DFT results

DFT-PBEsol predicts that La$_3$RhNi$_2$Sn$_3$ in #189 has a wavenumber of the lowest-lying optical phonon at the Brillouin zone centre (negative if imaginary) of 83.41 cm⁻¹.

DFT (r2SCAN) gives Ru substituting for V (site 1 of 3) in V5S8 in C2/m (1 in 10) a density of states within about 0.4 eV of the Fermi energy of 0.466 states/eV per atom, a spin polarization ratio near the Fermi energy of 8.36 %, a net spin magnetization integrated over the cell of 8.989 Bohr magnetons and a maximum local spin moment of 1.648 Bohr magnetons.